Calculated properties

trigonal RaCd2As2(11-20) slab (P-3m1), 4.5 Å thin film | r²SCAN | E_vac − E_VBM 3.93 eV
orthorhombic ordered AlP0.5Sb0.5(1 1 0) slab (Pmc21), 10.6 Å thin film | r²SCAN | E_vac − E_VBM 5.46 eV
monoclinic USb2O6 (C2/m), 2D form, 1-layer-thick film | r2SCAN+rVV10+SOC | E_vac − E_VBM 6.64 eV
ScGaAl2O6 (P-3m1), (10-10) surface, 5.4 Å film | r²SCAN | E_vac − E_VBM 6.65 eV
ScSeCl, 2D form | HSE | E_vac − E_VBM 6.63 eV
triclinic MoNCl3 (molybdenum(VI) nitride trichloride) (P-1), 2D form, 2-layer | HISS | E_vac − E_VBM 9.15 eV
tetragonal BaCuSF (barium copper sulfide fluoride) (P4/nmm), (1 0 0) surface plane, 8.1 Å thin film | HSE | E_vac − E_VBM 4.31 eV
AlBiSe, sheet | BEEF-vdW | E_vac − E_VBM 4.57 eV
ordered Sn0.5Ge0.5Se, 2D form | HLE17 | E_vac − E_VBM 5.53 eV
orthorhombic CaZrO3 (calcium zirconium oxide) (Cmcm), (0 1 0) surface plane, 20.7 Å thin film | r²SCAN | E_vac − E_VBM 3.15 eV
TlNi3O6 (C2/m), (010) surface, 8.4 Å film | GGA-PBEsol | E_vac − E_VBM 5.56 eV
SiGe (C2/m), (001) surface, 13.4 Å film, hydrogen-capped | GGA-PBEsol (remark: doubtful: the cell's symmetry or starting geometry may have kept it from a lower structure) | E_vac − E_VBM 4.63 eV